First-principles data

Compound  Symmetry  Theory  Theoretical absorption onset relative to the band gap [eV]  Photon energy hν at the 10 per micron onset of direct absorption [eV]  Direct-transition absorption coefficient α(589 nm) [per μm]  Maximum theoretical PV efficiency for a 0.5-micrometer-thick absorber (direct absorption only) [%]
AgZrSi2O7  C2  r2SCAN shifted to the HSE06 gap  0.09  2.19  0.00  18.2